Simulation summary

| Crystal | Case | Functional | Remark | Result |
|---|---|---|---|---|
| amorphous In-Ga-Zn-O (In:Ga:Zn = 10:1:1) | O atom (bonded to 4 In at 2.07 to 2.27 Å), non-defective cell, melt-quench realization 7 | r²SCAN | such values missed their lab check; a learned potential made the glass | quadrupole coupling C_Q of ¹⁷O 2.18 MHz; field-gradient asymmetry η 0.50 |
| cobalt-containing Σ = 3 (111)[1-10] symmetrical tilt (coherent twin) boundary in face-centred cubic Rh | replacing Rh, 3.2 solute atoms per nm² | GGA-PBEsol | - | magnetic moment of the Co solute 1.78 μB |
| Al_Hf in the Ru(0001)/a-HfO2/Ru(0001) stack | in a-HfO2, 5.5 Å from the outermost atomic plane of the electrode at interface 1, coordinated by 8 O, 10.5×10¹³ cm⁻² | HSE | one site in one model; includes a wider rearrangement of the stack; run without spin; a hybrid's energy for a metal is a doubtful reference; not checked against measurements | formation energy at the electrode's Fermi level (against fcc Al and hcp Hf) 1.92 eV |
| pristine Ir(111) | ordered monolayer of the carboxylic acid C12H24O3 (R-COOH → RCOO* + ½ H2, R = 11-hydroxyundecyl), grafting density 3.93 molecules/nm², 1 per simulation cell | rev-vdW-DF2 | - | number of gauche bonds in the tails 0 per cell; mean number of bonds to the surface 2 per molecule; mean bond length from the molecule's O to the surface's Ir 2.11 Å |
| amorphous In-Ga-Zn-O (In:Ga:Zn = 2:3:1) | O atom (bonded to 1 In, 1 Ga and 1 Zn; 3.55 Å from the defect) at interstitial H (charge -1; as H on metal; nearest metals Zn at 1.7 Å, Zn at 2.0 Å, In at 2.4 Å, In at 2.8 Å and Ga at 3.6 Å) | LAK on r²SCAN geometries | such values missed their lab check; a learned potential made the glass; usually not the lowest form at this charge; includes a lasting rearrangement of the glass | quadrupole coupling C_Q of ¹⁷O 4.29 MHz |
| O dangling bond (backed by one Ge) with added H near the interface of GeO2 on Ge(111) | 5.3 Å into the a-GeO2 from interface 2 | HSE | one site in one model; a lower structure may be missing; not checked against measurements | binding energy (positive if bound) relative to interstitial H 4.7 Å into the amorphous GeO2 (Fermi level at the VBM of Ge) 2.20 eV; binding energy (positive if bound) relative to interstitial H 4.7 Å into the amorphous GeO2 (Fermi level at mid-gap of Ge) 2.20 eV; binding energy (positive if bound) relative to interstitial H 4.7 Å into the amorphous GeO2 (Fermi level at the CBM of Ge) 2.20 eV |
| the gas-phase protolysis SiH2Cl2 + CH3C(O)OH → SiHCl2OC(CH3)(O) + H2 | - | ωB97M-V//ωB97X-D3(BJ) | - | reaction enthalpy at 298 K -84.6 kJ/mol; Gibbs energy of reaction at 100 °C and 1 bar -67.9 kJ/mol; Gibbs energy of reaction at 200 °C and 1 bar -63.4 kJ/mol; Gibbs energy of reaction at 300 °C and 1 bar -59.2 kJ/mol; Gibbs energy of reaction at 400 °C and 1 bar -55.2 kJ/mol |
| aqueous conversion of [Te(C4H4O6)(OH)2] (seesaw, singlet, ligand bound by 1 alcohol O and 1 carboxyl O, protonated at alcohol O and carboxyl O) to [Te(C4H4O6)(OH)2(H2O)2] (octahedral, singlet, ligand bound by 1 alcohol O and 1 carboxyl O, protonated at alcohol O and carboxyl O) | balanced by liquid water; ligand, in any protonation state: L-tartrate | LC-ωPBE-D3(BJ)/SMD//B3LYP-D4 with no outer waters | not checked against measurements | standard Gibbs energy change at 25 °C 24.8 kJ/mol |